Calculated properties

Compound & Symmetry & Case & Theory & Remark & Result \\
\hline
monoclinic hafnium oxide & - & Zr substitutional on Hf adjacent to the N interstitial, charge +3, C1 symmetry & HSE06 at r2SCAN's lattice & the structure may be metastable in r2SCAN & mean N–O distance over 3 neighbors of the defect N atom in a 96-site cell with one k-point 1.400 angstrom \\
ordered Hf0.5Zr0.5O2 & No. 7 & N interstitial, polar orthorhombic phase, Hf and Zr in alternate (001) planes, charge +3, C1 symmetry & HSE06 at r2SCAN's lattice & - & average N–O bond length over 3 bonds to the defect N 1.400 angstrom \\
theta-alumina & - & N substitutional on O adjacent to an Al vacancy defect, charge +3, at a 3-fold site of O, Cs symmetry & RPBE at r2SCAN's lattice & - & average N–O bond length over 3 bonds to the defect N 1.350 angstrom \\